Computed values

compound; symmetry; case; method; remark; result
TaRuFeIn; F-43m, No. 216; -; r2SCAN meta-GGA; -; "polycrystalline longitudinal elastic wave velocity v_l 5.565 km/s; polycrystalline transverse sound velocity 3.090 km/s; Debye temperature (elastic) 415.2 K"
WN2 (tungsten dinitride); R-3m, No. 166; -; optB86b-vdW; -; V/N 10 Å^3/atom
BaGe5; P6/mmm; -; HSE06 hybrid DFT; doubtful; electronic density of states near the Fermi level (within about 0.2 eV) 0.286 states/eV per atom
MoPtPdSi3; P4mm, No. 99; under 20 GPa pressure; rev-vdW-DF2; -; electronic density of states near the Fermi level (within about 0.2 eV) 0.609 states/eV per atom
AgNiRhCl6; P-31m, No. 162; -; vdW-DF-cx; -; maximum local spin moment 1.419 μ_B
MnNiV2O7; C2, No. 5; -3% [001] uniaxial strain; r2SCAN+rVV10; not the ground state; maximum local spin moment 4.165 μ_B
K2CdGeSe3S; P2, No. 3; -; Hartree-Fock; doubtful: it includes the strain energy of another functional's geometry; relative energy E_rel (reference: Cm ordering) 1.284 meV atom⁻¹
Pb3Cd2S5; I4/mmm, No. 139; (100)-plane biaxial strain: -1.5%; GGA-PBEsol; doubtful: the gap is so narrow that the bands may be inverted; conduction-band effective mass 0.21 m0
Mo3S2Se4; Cm, No. 8; (001)-plane biaxial strain: +0.75%; r2SCAN+D3(BJ); -; "unit-cell edge length a 12.98 angstrom; b 3.284 angstrom; lattice constant c 9.884 angstrom; theoretical density 6.225 g/cm3; mean NN distance 2.456 angstrom; smallest first-neighbour distance of selenium 2.519 angstrom"
FeNi2Al4; I4/mmm, No. 139; -; r2SCAN meta-GGA; -; magnetic moment per atom 0.2 μB/atom
NiB4; R-3m, No. 166; (0001)-plane biaxial strain: +0.8%; HSE06 hybrid DFT; -; "electronic density of states near the Fermi level (within about 0.2 eV) 0.106 states/eV per atom; E(ε) − E(0) 1.247 meV atom⁻¹; direction-averaged in-plane stress σ_ip (positive for tension) 3.466 GPa"
Nb9S8; P1, No. 1; -; PET-OMat-S (machine-learned potential); without LO-TO splitting; top zone-centre optical mode 353 1/cm
Mg2Ge5ZnO8; P4mm, No. 99; under 1.5 GPa pressure; r2SCAN+rVV10; -; volume change -3.769 %
Ba3Mg4Zn2Sb6; P31m, No. 157; -1.6% [11-20] uniaxial strain; GGA-PBEsol; -; calculated minimum direct energy gap 0.599 eV
NaLi2LaBi2; P-3m1, No. 164; -; optB86b-vdW; -; softest optical mode frequency at q = 0 (negative if unstable) 65.98 1/cm
NiAgCuAl; Pmmm, No. 47; (001)-plane biaxial strain: +1%; r2SCAN meta-GGA; -; "longest Ni–neighbour distance in the first coordination sphere 2.733 angstrom; lattice strain Δd/d_0 of the (001) planes -1.129 %"